Simulation summary

| Compound | Symmetry | Case | Theory | Remark | Result |
|---|---|---|---|---|---|
| GeSi₃ | No. 115 | Rh dopant on a Ge site, alloy with an ordered atomic arrangement | DD-RSH-CAM | this method missed its lab check on levels | classical barrier for nonradiative electron capture in the +1 charge state 0.18 eV |
| SiOₓ glass (x = 1.5, simulated as Si₄₄O₆₆) | - | reaction Si-O + NH3 → Si-NH2 + H-O of one molecule with one Si-O bond, lowest among the bonds of this kind examined | r2SCAN on r2SCAN+rVV10 geometries | the same calculation in r2SCAN+rVV10 missed its lab check on reaction energies; the glass is a bond-switching model | energy change on reaction, starting from the free gas and the gas-free glass (negative when favoured) 0.21 eV |
| H interstitial in amorphous In-Ga-Mg-O (In:Ga:Mg = 1:1:1) | - | mean across sites | DFT (r2SCAN) | a learned potential made the glass; not checked against measurements; the RPA puts such levels lower in energy; some of its traps are shallow in r2SCAN, and may ionise in a larger cell | transition level ε(+/-) measured down from the CBM -0.44 eV; E_C − ε(+1/-1) after any downhill hop in each charge state -0.48 eV |
| wz-ZnS with a cation-site Mg concentration of 25% | - | single-domain, fully relaxed Zn₃₆Mg₁₂S₄₈ supercell, one special quasi-random structure | DFT (LDA) | not checked against measurements | piezoelectric tensor component e33 0.34 C/m²; piezoelectric tensor component e31 -0.21 C/m²; piezoelectric tensor component e15 -0.15 C/m²; e31,f -0.33 C/m² |
| amorphous 2:3:1 indium-gallium-zinc oxide | - | Ga atom (bonded to 4 O; 3.82 Å from the defect) at interstitial H (charge -1; as H on metal; nearest metals Zn at 1.6 Å, Zn at 1.8 Å, In at 2.6 Å, Ga at 3.1 Å and Ga at 3.4 Å) | HSE06 on r2SCAN geometries | such values missed their lab check; a learned potential made the glass; usually not the lowest form at this charge; includes a lasting rearrangement of the glass | ⁷¹Ga C_Q -8.3 MHz |
| bare Ni(111) | - | reaction AlMe3 → AlMe2* + Me* (dissociative adsorption), 0.83 nm² cell | r2SCAN+rVV10 | this method missed its lab check on barriers; a lower path may exist | activation barrier from the adsorbed state 0.00 eV; transition state energy with respect to the isolated reactants -1.72 eV; E_a,rev 0.35 eV |
| hexagonal lanthanum oxide | - | N dopant on an O site neighboring interstitial H, charge +1, spin 1/2, on the O site with 6 La at a mean 2.73 Å, about C1 symmetry, nucleus: H with 1 N at 1.03 Å and 3 La at 2.47 to 2.52 Å, part of the defect, 1.03 Å from the atom with the most spin | hybrid DFT (HSE06) | this charge is never the stable one | ¹H A-tensor principal component of least magnitude 3.90 MHz; middle principal ¹H HFC value by magnitude -51.1 MHz; ¹H A-tensor principal component of greatest magnitude -96.3 MHz |
| amorphous 1:4:1 indium-gallium-zinc oxide | - | Ga atom (bonded to 4 O; 3.66 Å from the defect) at an O vacancy (charge 0; the missing O was bonded to 2 Ga and 1 Zn; nearest metals Ga at 1.6 Å, Zn at 1.7 Å, Ga at 2.2 Å, Ga at 2.6 Å and In at 3.3 Å) | DFT (r2SCAN) | such values missed their lab check; a learned potential made the glass | ⁷¹Ga C_Q 11.3 MHz; EFG asymmetry parameter η 0.85 |
| (101)-oriented α-cristobalite SiO₂ with a single-silanol surface concentration of 4.9 × 10¹⁴ cm⁻² | - | C atom (in C12H21O5Ti; bonded to 3 H and O; one of 2 alike) of the adsorbed product of the step O-Ti(C5Me5)(OMe)2* + O3 → O-Ti(OMe)2(C5Me5O3)* (earlier: Ti(C5Me5)(OMe)3 binds at O-H and loses OMe as MeOH), adsorbed at a surface density of 0.61 × 10¹⁴ per cm² | r2SCAN ΔSCF on r2SCAN+rVV10 geometries | not checked against measurements; the product may have lower forms | core-level C 1s binding-energy shift (relative to C bonded to 3 H and O in gaseous Ti(C5Me5)(OMe)3) 0.38 eV; initial-state part of the C 1s shift (relative to C bonded to 3 H and O in gaseous Ti(C5Me5)(OMe)3) 0.96 eV; final-state (screening) part of the C 1s shift (relative to C bonded to 3 H and O in gaseous Ti(C5Me5)(OMe)3) -0.58 eV |
| GaN(10-10) passivated with one NH₂ group on every outermost Ga and one H atom on every outermost N | - | band of the N-H stretch of weakly hydrogen-bonded NH bonded to Ga and Si (one mode per cell) at the reacting site after the step N-H* + SiMe3(NMe2) → N-SiMe3* + HNMe2, lateral cell size 1.0 nm² | DFT (PBEsol) | another conformer than in r2SCAN+rVV10; the product may have lower forms | ν̃_harm 3275 cm^-1 |
| monoclinic HfO2 | P21/c | interstitial Ni, net spin 1 μB at charge +3 and 0 μB at charge +2 | hybrid DFT (HSE06) | the host also self-traps holes; such energies were too low in their lab check | vertical photoionisation energy for hole release from charge state +3 1.48 eV |
| aqueous cleavage of the Ge-Ge bond of Ge(GeH₃)₃-GeH₃ (a cluster model of germanium) by acid hydrolysis with H₃O⁺ | - | 3 additional explicit solvent waters, etchant standard state 1 mol/L, alternative (non-minimum) pathway, dissociative | ωB97M-V/C-PCM//B3LYP-D4 | this method missed its lab check; rough, as a constrained structure stands in for a saddle; ωB97M-V's barriers for Ge and SiGe are far above those from measured etch rates | free energy of activation ΔG_act (25 °C, max. rise from reactants or any prior minimum) 217.6 kJ mol⁻¹ |
| monoclinic gallium oxide | - | N dopant on an O site neighboring interstitial Li, charge +1, spin 1/2, on the O site with 3 Ga at a mean 1.87 Å, about C1 symmetry, nucleus: Ga with 5 O at 1.94 to 2.13 Å and 1 N at 1.95 Å, 1.95 Å from the atom with the most spin | DD-PBE0 on HSE06 geometries | the isotropic part lacks core polarization | ⁶⁹Ga isotropic hyperfine coupling -118 MHz; anisotropic part (A∥ − a_iso)/2 of the ⁶⁹Ga hyperfine interaction 2.11 MHz |
| amorphous phase of Zn₂SiO₄ | - | reaction Zn-O + CH3OH → Zn-OCH3 + H-O of one molecule with one Zn-O bond, representative Zn–O bond of 2.01 Å, attacked Zn 4-coordinated by O, leaving O bonded to 1 Si and 3 Zn at 95°, 123° and 135° to the bond, transition state | r2SCAN+rVV10 | a learned potential made the glass; other bonds change too | imaginary normal-mode frequency with the remainder of the glass matrix immobilized 740 cm^-1; Zn···O separation of the attacked centre and the leaving atom 3.00 Å; distance between the attacked Zn and the O of the molecule 1.93 Å; distance between the attacking molecule's oxygen and the transferring hydrogen 1.25 Å; separation between the departing oxygen and the hydrogen being transferred 1.21 Å |
| rhodium aluminide (RhAl) | No. 221 | vacancy-assisted In migration, substituting for Al, as a complex with a vacant Al site | DFT (r2SCAN) | - | QTAIM (Bader) net atomic charge of In at the saddle point 0.79 e; magnetic moment of In at the transition state 0 μ_B; defect relaxation volume in the saddle-point configuration 8.2 Å3; minimum In-Rh distance at the transition state 2.43 Å |
| BN | - | recoiling N atom, hexagonal BN structure, bonded to 3 B, 192-atom cell at 0 K, at r2SCAN+rVV10's lattice, kicked about 3° off [0001], 88° from pointing at a bonded neighbour, on a line that passes 0.2 Å from the B atom 3.2 Å ahead, one trajectory after a recoil of 32.6 eV | HSE06 on r2SCAN geometries | not checked against measurements | E_stored (relaxed defect configuration) 10.34 eV |
| single silicon atom on a pristine suspended single-layer 1H-WSe₂ membrane | - | - | rev-vdW-DF2 on r2SCAN+rVV10 geometries | r2SCAN+rVV10 missed the one such barrier measured; bonds of the sheet break open; new bonds form within the sheet; a trap on the path costs more to leave; the atom probably desorbs more easily than it passes; assumes that the spin changes freely; partly strain, at r2SCAN+rVV10's lattice constant | activation energy for crossing the sheet from the site where it lands 1.47 eV |
| amorphous Ga-Zn mixed oxide with a molar Ga-to-Zn ratio of 5:1 | - | O atom (bonded to 2 Ga and 1 Zn; 2.85 Å from the defect) at an O vacancy (charge +2; the missing O was bonded to 3 Ga; nearest metals Ga at 2.2 Å, Ga at 2.5 Å, Ga at 2.6 Å, Ga at 3.1 Å and Zn at 3.1 Å) | DFT (r2SCAN) | not checked against measurements; a learned potential made the glass; without the cell's charged background, about 0.2 eV higher per unit of positive charge; with the core hole its sign may differ | initial-state O 1s core-level shift (CLS) from the mean O binding energy in the defect-free film 0.17 eV; ΔE_B(O 1s, initial state) with respect to the same site in the defect-free cell 0.36 eV |
| amorphous In-Ga mixed oxide with a molar In-to-Ga ratio of 1:5 | - | O atom (bonded to 1 In and 2 Ga; 3.20 Å from the defect) at interstitial H (charge -1; as H on metal; nearest metals Ga at 1.6 Å, Ga at 2.3 Å, Ga at 2.4 Å, Ga at 2.8 Å and Ga at 3.0 Å) | LAK on r2SCAN geometries | such values missed their lab check; a learned potential made the glass; usually not the lowest form at this charge | ¹⁷O C_Q 5.26 MHz |
| the aqueous cleavage of the Si-O bond of Si(OH)3-OH by acid hydrolysis with H3O⁺ | - | 4 further explicit waters, etchant at 1 mol/L, associative path | r2SCAN-D4/SMD//B3LYP-D4 | this method missed its lab check; probably too high, as the hydronium must stay beside the bond | free energy of activation ΔG_act (25 °C, max. rise from reactants or any prior minimum) 60.4 kJ mol⁻¹; log10(k_Eyring/s⁻¹) per bond at 25 °C with 1 mol/L etchant 2.2 |
| Si-C hydrolysis step in acidic wet etching of low-k OSG (modeled by the Si(OH)₃-CH₃ cluster) with aqueous H₃O⁺ | - | 2 extra explicit H2O, [etchant] = 1 M, dissociative mechanism | r2SCAN-D4/SMD//B3LYP-D4 | this method missed its lab check; probably too high, as the hydronium must stay beside the bond | relative Gibbs energy of the pre-reactive complex (25 °C, separated reactants as zero) 19.3 kJ mol⁻¹; Gibbs energy of the first transition state relative to the separated reactants (Si-C breaks and H transfer, 25 °C) 149.5 kJ/mol; Gibbs energy of the first intermediate relative to the separated reactants (with the bond broken and nothing in its place, 25 °C) 115.3 kJ/mol; Gibbs free energy of the second intermediate (bond cleaved, nothing in its place) relative to the separated reactants at 25 °C 124.6 kJ mol⁻¹; ΔG‡(TS3) relative to separated reactants (Si–O formation + 2 H transfers, 25 °C) 137.1 kJ mol⁻¹; relative free energy of the product complex (PC) at 25 °C, with the sum of the isolated reactants set to zero -61.1 kJ mol⁻¹ |
| amorphous InGaZnO₄ generated with a cooling rate of 3 K/ps | - | O atom (bonded to 1 In and 2 Ga; 3.45 Å from the defect) at interstitial H (charge +1; as a hydroxyl; nearest metals In at 2.6 Å, In at 2.6 Å, In at 2.6 Å, Zn at 2.7 Å and Zn at 3.0 Å) | DFT (r2SCAN) | not checked against measurements; a learned potential made the glass; without the cell's charged background, about 0.2 eV higher per unit of positive charge; with the core hole its sign may differ | initial-state O 1s core-level shift (CLS) from the mean O binding energy in the defect-free film 0.36 eV; ΔE_B(O 1s, initial state) with respect to the same site in the defect-free cell 0.30 eV |
| amorphous Ga-Zn mixed oxide with a molar Ga-to-Zn ratio of 1:2 | - | O atom (bonded to 1 Ga and 3 Zn; 3.27 Å from the defect) at an O vacancy holding two H (charge +2; as one H on metal and a hydroxyl; the missing O was bonded to 2 Ga and 1 Zn; nearest metals Ga at 1.9 Å, Ga at 1.9 Å, Ga at 2.9 Å, Zn at 3.0 Å and Zn at 3.3 Å) | DFT (r2SCAN) | not checked against measurements; a learned potential made the glass; without the cell's charged background, about 0.2 eV higher per unit of positive charge; with the core hole its sign may differ | initial-state O 1s core-level shift (CLS) from the mean O binding energy in the defect-free film 0.04 eV; ΔE_B(O 1s, initial state) with respect to the same site in the defect-free cell -0.21 eV |
| Si₀.₅Ge₀.₅(100)(2×1) surface with one chlorine atom bonded to each end of every dimer | - | Cl atom (in Cl2MoO2; bonded to Mo; one of 2 alike) of reacted MoO2Cl2 (turned into Cl3MoO2 (with Cl from the slab, on Si)), adsorbed at a surface density of 0.82 × 10¹⁴ per cm² | HSE06 ΔSCF on r2SCAN+rVV10 geometries | its lab check passed, but had no case like this; one random arrangement of the alloy; other products may be lower; less sure, as electrons probably drifted into a level that the hole pulls down | Cl 2p3/2 core-level binding energy (CLBE, from the surface's pre-adsorption vacuum level, aligned to one measured peak) 203.95 eV |
| hafnium silicate (HfSiO₄) | No. 141 | B dopant on a Si site neighboring antisite Si on the Hf sublattice, charge -1, Cs symmetry, local vibrational mode: the 3rd highest of 3, in a phonon gap | RPBE at r2SCAN's lattice | its lab check passed, but had no case like this | harmonic frequency calculated in the 96-atom host supercell with one k-point 785 cm^-1 |
| reaction NbBr₅(g) + Si₂Cl₆(g) → Nb(SiCl₃)Br₄(g) + SiBrCl₃(g) | - | - | transition-state theory with Eckart tunneling on ωB97M-V//ωB97X-D3(BJ) | not checked against measurements | high-pressure-limit log₁₀(reaction efficiency per collision) at 100 °C -31.3; high-pressure-limit log₁₀(reaction efficiency per collision) at 200 °C -26.1; high-pressure-limit log₁₀(reaction efficiency per collision) at 300 °C -22.7; high-pressure-limit log₁₀(reaction efficiency per collision) at 400 °C -20.3 |
| the gas-phase dissociation VCp(OH) → V(OH) + Cp | - | - | PBE0-D3(BJ)//ωB97X-D3(BJ) | not checked against measurements | ΔE_diss(0 K) 4.48 eV |
| germanium (100) surface (2×1) whose dimers each carry one hydrogen atom and one OH group, with all the groups on the same side of the row | - | C atom (in C2H4; bonded to 2 H and C, and to Ge of the surface; one of 2 alike) of reacted C2H4 (inserted into a surface Ge-Ge bond), adsorbed at a surface density of 0.78 × 10¹⁴ per cm² | r2SCAN ΔSCF on r2SCAN+rVV10 geometries | other products may be lower | C 1s core-level binding energy (CLBE, from the surface's pre-adsorption vacuum level, aligned to one measured peak) 288.88 eV |
| bare ZrN(100) surface | - | recoil ejection of Zr from the surface, Zr bonded to 5 N atoms of the slab and 0.14 Å lower than the highest atom, initial velocity along the outward normal, 0.84 nm² supercell, T = 0 K | r2SCAN molecular dynamics | not checked against measurements; the free atom's calculated spin isn't the real one's; from the kinematics of one elastic head-on hit from behind, so not a sputtering threshold | min. He ion impact energy for threshold recoil 61.2 eV; min. Ne ion impact energy for threshold recoil 16.6 eV; min. Ar ion impact energy for threshold recoil 11.6 eV; min. Kr ion impact energy for threshold recoil 9.88 eV; min. Xe ion impact energy for threshold recoil 10.2 eV; threshold electron energy for knock-on ejection 314 keV |
| hexagonal ZnO (P63mc) with Ge substituting for 2.78% of the Zn atoms (1.2×10²¹ cm⁻³) | - | regular array of uncharged dopant atoms, r2SCAN-optimized cell of the undoped host, site point group 3m, spin-orbit effects omitted | LAK on r2SCAN geometries | not checked against measurements; another form is close in energy, and other methods may prefer it | rms electron–defect scattering matrix element of the dopant multiplied by supercell volume Ω, for q = 0.60 Å⁻¹ at 1.05 eV from the conduction band edge 110 eV Å³ |
| Ruddlesden-Popper Sr₅Ti₄O₁₃ with 4 Sr replaced by Pb per 2 formula units | - | most stable ordering found, fully relaxed to zero stress, space group P-1, a ≤ b in the undistorted Ruddlesden-Popper cell | PBEsol on r2SCAN+rVV10 geometries | not checked against measurements | ⟨Z*_aa⟩ of Pb 3.77 e; ⟨Z*_bb⟩ of Pb 2.99 e; avg. Pb Born effective charge (BEC, cc component) 3.20 e; ⟨Z*_aa⟩ of Sr 2.56 e; ⟨Z*_bb⟩ of Sr 2.58 e; avg. Sr Born effective charge (BEC, cc component) 2.74 e |
| monolayer MoS₂ | - | one impact of a neutral 25 eV F atom, normal incidence, aimed 0.1 Å from the highest Mo atom, path passing 1.77 Å from one top S and 1.80 Å from another, slab at 0 K, depth below the host's highest atom (negative above) | r2SCAN molecular dynamics | one trajectory, not a mean | depth of the impinging particle after 0.6 fs of simulation time -2.76 Å; depth of the impinging particle after 4.5 fs of simulation time -2.13 Å; depth of the impinging particle after 8.4 fs of simulation time -1.50 Å; depth of the impinging particle after 12.4 fs of simulation time -0.87 Å; depth of the impinging particle after 16.6 fs of simulation time -0.25 Å; depth of the impinging particle after 22.2 fs of simulation time 0.32 Å |